1. rhombohedral InAlNSb (No. 160), neutral Al_Sb, 28-atom cell, from the pure elements: LDA formation energy 0.39 eV
2. orthorhombic ordered Mg₀.₅Zn₀.₅ScAlO₄ (No. 44): SevenNet-l3i5 (machine-learned potential) modulus of rigidity (Hill average) 77.71 GPa, polycrystalline Young's modulus (Hill) 200.8 GPa, highest zone-center phonon frequency of the computed cell 656.5 1/cm, E_mix (ref. MgZnAl₄O₈ and MgZnSc₄O₈, both F-43m) 50.54 meV atom⁻¹, VRH Poisson's ratio 0.292, vL (polycrystal) 8.239 km s⁻¹
3. hexagonal NbWS₂Se₂ (No. 187): LDA (remark: doubtful) density of states within about 0.4 eV of the Fermi energy 0.410 states/eV per atom
4. TaWSe4 (C2/m), sheet, 1 layer: PBE+D3(BJ) density of states within about 0.2 eV of the Fermi energy 0.562 states/eV per atom
5. rhombohedral ordered AlIn₀.₅Ga₀.₅O₃ (No. 146): SevenNet-0 (machine-learned potential) bulk modulus B0 189 GPa
6. rhombohedral Y₃TiO₆ (No. 146): PBE net spin moment 0.10 Bohr magnetons per atom
7. monoclinic ordered Sn₀.₅Ge₀.₅Se₀.₅S₀.₅ (No. 6): r²SCAN+rVV10 modulus of rigidity (Hill average) 20.84 GPa, polycrystalline Young's modulus (Hill) 51.06 GPa, VRH Poisson's ratio 0.225
8. Sn4Ge3 (C2/m), (001) surface, 18.5 Å film: PBE specific surface energy 0.29 J m-2